Simulation summary

Crystal, Symmetry, Method, Hole mass (harmonic mean over directions) [m_e]
KRbLiVTe4, I-4, LDA, 1.006
Mg6Se5S, P-62m, HLE16, 0.597
K2SnZn2Te4, C2/m, r2SCAN+SOC, 0.555
Cs3Au2I, P4/mmm, vdW-DF3-opt1, 0.330